First-principles data

Calculations on Lu₃GaN (Pm-3m) with WC yield a density of states N(E) averaged over approximately EF ± 0.2 eV of 0.351 states/eV per atom.

Calculations on LuHBr (R-3m) with vdW-DF-cx yield a density of states N(E) averaged over approximately EF ± 0.2 eV of 0.130 states/eV per atom.

Calculations on Ru₂CuAl (P4/mmm) (keeping the Pt₂CuAl lattice) with DFT (PBEsol) yield a density of states N(E) averaged over approximately EF ± 0.2 eV of 1.123 states/eV per atom and a ⟨vF⟩ of 3.262 10⁵ m/s.

With DFT (PBEsol), we obtain for ZrTaAl (Imma) a density of states N(E) averaged over approximately EF ± 0.2 eV of 0.873 states/eV per atom, a Hill-averaged shear modulus GH of 77.48 GPa, a VRH Young's modulus of 196.3 GPa, a direction-averaged Drude plasma frequency of 3.683 eV, a bulk resistivity × MFP, directional mean of 12.57 10⁻¹⁶ Ω m² and a Poisson's ratio νH in the Hill approximation of 0.267.

Calculations on tantalum diantimonide (I4/mmm) (keeping the HfSb₂ lattice) with DFT (r2SCAN) yield a density of states N(E) averaged over approximately EF ± 0.2 eV of 0.523 states/eV per atom, a direction-averaged Drude plasma frequency of 6.477 eV, an intraband plasma frequency ωp (E ∥ ab) of 6.431 eV, an ωp ∥ c of 6.568 eV, a bulk resistivity × MFP, directional mean of 10.62 10⁻¹⁶ Ω m² and an in-plane ρλ product of 10.76 10⁻¹⁶ Ω m².

With r²SCAN+D3(BJ)+SOC, we obtain for Hf₂PdAg₃ (P4mm) a density of states N(E) averaged over approximately EF ± 0.2 eV of 0.440 states/eV per atom.

With hybrid DFT (HSE06), we obtain for B19 TiPd (Pmma) (+1.2% biaxial strain in the (100) plane) a density of states N(E) averaged over approximately EF ± 0.2 eV of 0.748 states/eV per atom, a ⟨vF⟩ of 3.800 10⁵ m/s, an E_strain of 3.395 meV/atom and an average of the two in-plane principal stresses (tension taken as positive) of 2.796 GPa.

With r²SCAN+SOC, we obtain for Ba₂SrCaCu (P4/mmm) a density of states N(E) averaged over approximately EF ± 0.2 eV of 0.915 states/eV per atom.